First-principles data

We ran r2SCAN on Co substituting for Al at the coincidence interface of RuAl(110) with N-terminated TiN(111) (most stable site, one solute atom per 1.64 nm², matched at 13:21 surface cells, rotated by 11.3°, TiN strained by 1.7% and -1.2%) (remark: an idealized interface, with no sites tried inside the TiN) and found that its shortest Co-Ru distance from the solute is 2.54 Å, its shortest Co-Al distance from the solute is 2.90 Å, its Bader charge of the Co solute is 0.32 e, its Hirshfeld magnetic moment of the Co solute is 2.14 μB and its Voronoi volume of the Co solute is 13.0 Å³.